Compound; Space group; measured; Functional; Result
ordered Mg0.5Zn0.5; P213, cubic; -; r²SCAN; "theoretical density 4.11 g/cm^3; cohesive energy per atom 1.59 eV atom⁻¹; N(EF) 0.193 per eV per atom"
huntite-type LuAl3B4O12; -; -; r²SCAN; "theoretical density 4.58 g/cm^3; energy relative to competing phases -18 meV per atom; cohesive energy per atom 6.74 eV atom⁻¹"
Cd3Rb2O4; C2/c, monoclinic; -; r²SCAN; "theoretical density 5.61 g/cm^3; energy relative to competing phases 4 meV per atom; cohesive energy per atom 3.04 eV atom⁻¹"
LiSbP2Se6; P-31c; -; r²SCAN; "theoretical density 4.18 g/cm^3; energy relative to competing phases -22 meV per atom; cohesive energy per atom 3.02 eV atom⁻¹"
TiOs2Ge; Fm-3m, cubic; -; r²SCAN; "theoretical density 14.77 g/cm^3; cohesive energy per atom 6.63 eV atom⁻¹; N(EF) 0.015 per eV per atom"
Ni8Ta8GeSi7; Pm, monoclinic; -; r²SCAN; "theoretical density 11.34 g/cm^3; energy relative to competing phases -1 meV per atom; cohesive energy per atom 6.41 eV atom⁻¹; N(EF) 0.53 per eV per atom"
TlBH4; Pnma; -; r²SCAN; "theoretical density 4.70 g/cm^3; energy relative to competing phases 5 meV per atom; cohesive energy per atom 3.02 eV atom⁻¹"
PtCaAs; P-6m2, hexagonal; -; r²SCAN; "theoretical density 8.06 g/cm^3; energy relative to competing phases 13 meV per atom; cohesive energy per atom 4.68 eV atom⁻¹; N(EF) 0.41 per eV per atom"
Ir3Pd3Pt4H2; Pmm2; -; GGA-PBEsol; "theoretical density 18.26 g/cm^3; N(EF) 1.05 per eV per atom"
WC-type zirconium monotelluride; -; -; r²SCAN; "theoretical density 7.49 g/cm^3; energy relative to competing phases -25 meV per atom; cohesive energy per atom 5.02 eV atom⁻¹; N(EF) 0.12 per eV per atom"
NbTeI; C2/m, monoclinic; -; r2SCAN+rVV10; "theoretical density 6.60 g/cm^3; cohesive energy per atom 4.19 eV atom⁻¹; N(EF) 0.342 per eV per atom"
K2Si2O5 (dipotassium disilicate); R32, rhombohedral; K2Si2O5 (orthorhombic): density 2.46 g/cm³; r²SCAN; "theoretical density 2.39 g/cm^3; energy relative to competing phases -17 meV per atom; cohesive energy per atom 5.54 eV atom⁻¹"
ZnZr3C; Pm-3m, cubic; -; GGA-PBEsol; "theoretical density 6.53 g/cm^3; N(EF) 0.48 per eV per atom"
AlZn2Lu; Fm-3m, cubic; -; GGA-PBE; "theoretical density 7.74 g/cm^3; energy relative to competing phases 98 meV per atom; cohesive energy per atom 2.71 eV atom⁻¹; N(EF) 0.16 per eV per atom"
LiNaSb2O6; R3, rhombohedral; -; r²SCAN; "theoretical density 5.60 g/cm^3; cohesive energy per atom 4.24 eV atom⁻¹"
BaKN; F-43m, cubic; -; r²SCAN; "theoretical density 4.32 g/cm^3; energy relative to competing phases 350 meV per atom; cohesive energy per atom 2.63 eV atom⁻¹"
PbKF3; R3c, rhombohedral; -; r²SCAN; "theoretical density 5.24 g/cm^3; energy relative to competing phases 7 meV per atom; cohesive energy per atom 3.96 eV atom⁻¹"
PbInCl3; R3c; -; r²SCAN; "theoretical density 4.49 g/cm^3; energy relative to competing phases 40 meV per atom; cohesive energy per atom 3.02 eV atom⁻¹"
SrC4O4 (strontium squarate); P4/m, tetragonal; -; r²SCAN; "theoretical density 2.79 g/cm^3; energy relative to competing phases 399 meV per atom; cohesive energy per atom 6.04 eV atom⁻¹"
Ni2RbSe3; R-3m, rhombohedral; -; r2SCAN+rVV10; "theoretical density 5.20 g/cm^3; energy relative to competing phases 10 meV per atom; cohesive energy per atom 3.76 eV atom⁻¹"
WN (tungsten mononitride); Pm-3m, cubic; WN (hexagonal, P-6m2): density 15940 kg/m³; r²SCAN; "theoretical density 14.29 g/cm^3; energy relative to competing phases -14 meV per atom; cohesive energy per atom 6.86 eV atom⁻¹; N(EF) 0.26 per eV per atom"
InCdNi3S2; R-3m, rhombohedral; -; r²SCAN; "theoretical density 6.89 g/cm^3; energy relative to competing phases 18 meV per atom"
KBa(BH4)2; R-3m; -; r2SCAN+rVV10; "theoretical density 2.50 g/cm^3; energy relative to competing phases 52 meV per atom; cohesive energy per atom 3.31 eV atom⁻¹; N(EF) 0.18 per eV per atom"
PbI4; I4/mmm; -; rev-vdW-DF2; "theoretical density 5.75 g/cm^3; energy relative to competing phases 285 meV per atom; N(EF) 2.01 per eV per atom"